DFT results

| Crystal | Symmetry | Theory | Result |
|---|---|---|---|
| Ag2NiGeS4 | P1 | r2SCAN shifted to the HSE06 gap | refractive index at 589 nm (at 43° from c) 3.13; refractive index at 589 nm (at 39° from a) 3.27; refractive index at 589 nm (at 52° from c) 3.46 |
| ordered Mg0.5Cd0.25Zn0.25Se | I-42m | r2SCAN+rVV10 shifted to the HSE06 gap | refractive index at 589 nm (across c) 2.41; refractive index at 589 nm (along c) 2.39 |
| Fr5AgSb2 | R-3m | r2SCAN+rVV10 shifted to the HSE06 gap | refractive index at 589 nm (across c) 3.38; refractive index at 589 nm (along c) 4.30 |
| MnGa2PuO8 | Cmmm | r2SCAN shifted to the HSE06 gap | refractive index at 589 nm (along a) 2.80; refractive index at 589 nm (along b) 2.57; refractive index at 589 nm (along c) 3.16 |
| ordered In0.75Ga0.25N | Cm | r2SCAN shifted to the HSE06 gap | refractive index at 589 nm (along b) 2.51; refractive index at 589 nm (at 13° from c) 2.56; refractive index at 589 nm (at 41° from a) 2.60 |
| RbGeBr3 | R3m | r2SCAN+rVV10 shifted to the HSE06 gap | refractive index at 589 nm (across c) 2.65; refractive index at 589 nm (along c) 2.62 |
| CsEuBi | P4/nmm | r2SCAN+rVV10 shifted to the HSE06 gap | refractive index at 589 nm (across c) 2.60; refractive index at 589 nm (along c) 2.67 |
| Fr2RbZrOF5 | I4mm | r2SCAN shifted to the HSE06 gap | refractive index at 589 nm (across c) 1.58; refractive index at 589 nm (along c) 1.65 |
| KBiCu2F8 | I422 | r2SCAN shifted to the HSE06 gap | refractive index at 589 nm (across c) 1.59; refractive index at 589 nm (along c) 1.62 |
| KNa2NpF6 | R3 | r2SCAN shifted to the HSE06 gap | refractive index at 589 nm (across c) 1.47; refractive index at 589 nm (along c) 1.50 |
| trichlorosulfonium hexachloroantimonate | R-3m | r2SCAN+rVV10 shifted to the HSE06 gap | refractive index at 589 nm (across c) 2.02; refractive index at 589 nm (along c) 1.95 |
| K3Pb2NbS6 | C2/m | r2SCAN+rVV10 shifted to the HSE06 gap | refractive index at 589 nm (along a) 1.57; refractive index at 589 nm (along b) 1.59; refractive index at 589 nm (perpendicular to the ab plane) 2.70 |
| Bi2PdAuO6 | P2_1/c | r2SCAN shifted to the HSE06 gap | refractive index at 589 nm (along b) 2.94; refractive index at 589 nm (nearly perpendicular to the bc plane) 3.02; refractive index at 589 nm (at 3° from c) 3.30 |
| ordered Rb0.5Na0.5PbAs | P3m1 | r2SCAN+rVV10 shifted to the HSE06 gap | refractive index at 589 nm (across c) 4.50; refractive index at 589 nm (along c) 3.47 |
| AgCd3Zr3F20 | P63/m | r2SCAN shifted to the HSE06 gap | refractive index at 589 nm (across c) 1.53; refractive index at 589 nm (along c) 2.14 |
| CuP4Se3I | Cmce | r2SCAN+rVV10 shifted to the HSE06 gap | refractive index at 589 nm (along a) 2.83; refractive index at 589 nm (along b) 3.25; refractive index at 589 nm (along c) 2.82 |
| CsBr4 | P21/c | r2SCAN+rVV10 shifted to the HSE06 gap | refractive index at 589 nm (at 42° from c) 1.69; refractive index at 589 nm (at 18° from a) 2.67; refractive index at 589 nm (along b) 2.68 |
| CsHgIrF6 | P312 | r2SCAN shifted to the HSE06 gap+SOC | refractive index at 589 nm (across c) 2.53; refractive index at 589 nm (along c) 1.56 |
| RbCoNpN3 | P-1 | r2SCAN shifted to the HSE06 gap | refractive index at 589 nm (at 57° from c) 2.63; refractive index at 589 nm (at 35° from b) 2.20; refractive index at 589 nm (at 32° from a) 3.61 |
| manganese hexacyanoosmate(II) | P-31m | r2SCAN shifted to the HSE06 gap | refractive index at 589 nm (across c) 2.00; refractive index at 589 nm (along c) 2.26 |
| C5H11N13O7 | P-1 | r2SCAN+rVV10 shifted to the HSE06 gap | refractive index at 589 nm (at 18° from a) 1.47; refractive index at 589 nm (at 18° from c) 1.90; refractive index at 589 nm (at 30° from b) 2.00 |
| K2MnNb6Cl18 | R-3 | r2SCAN+U shifted to the HSE06 gap | refractive index at 589 nm (across c) 1.95; refractive index at 589 nm (along c) 2.08 |
| Mg2NbN3 | C2/c | r2SCAN shifted to the HSE06 gap | refractive index at 589 nm (nearly perpendicular to the bc plane) 2.48; refractive index at 589 nm (along b) 2.56; refractive index at 589 nm (at 9° from c) 2.76 |
| CsGdZnTe3 | Cmcm | r2SCAN+rVV10 shifted to the HSE06 gap | refractive index at 589 nm (along a) 2.97; refractive index at 589 nm (along b) 2.65; refractive index at 589 nm (along c) 2.92 |